We ran r²SCAN+rVV10 on orthorhombic AgC₆F₅ [Cmcm, orthorhombic] and found that its electron effective mass along c is 0.81 m0, its electron m* (∥ b) is 2.4 m0 and its effective mass of electrons along the crystallographic a axis is 8.6 m0.

We ran r²SCAN on monoclinic Ca₂Ge₃O₈ [C2/m, monoclinic] and found that its formation enthalpy is -2.36 eV/atom.

When hexagonal AcHSe [P6₃/mmc, hexagonal] is calculated with HSE, the calculated direct band gap is 3.29 eV, the calculated band gap with SOC is 3.23 eV and the calculated SOC-corrected minimum direct gap is 3.26 eV.

When Ge2SiO6 [C2/c] is calculated with r²SCAN, the average QTAIM atomic volume of Ge is 7.7 Å^3, the average QTAIM atomic volume of Si is 2.8 Å^3 and the average QTAIM atomic volume of O is 18.8 Å^3.

When hexagonal Fe-Zn compound FeZn₃ [P6₃/mmc, hexagonal] is calculated with r²SCAN, the interband ε2 averaged over 800–2500 nm is 47.

We ran r²SCAN+rVV10 on RbInAl2Br8 [R-3] and found that its mean atomic volume is 33.9 Å³/atom.

We ran r²SCAN on monoclinic cesium copper plutonium oxide (Cs₂CuPu₃O₁₂) [C2/m, monoclinic] and found that its mean atomic volume is 17.1 Å³/atom.

When monoclinic scandium selenide (Sc₂Se) [C2/m, monoclinic] is calculated with r²SCAN, the R(450 nm) is 36 %, the R(550 nm) is 42 %, the R(633 nm) is 42 % and the R(650 nm) is 42 %.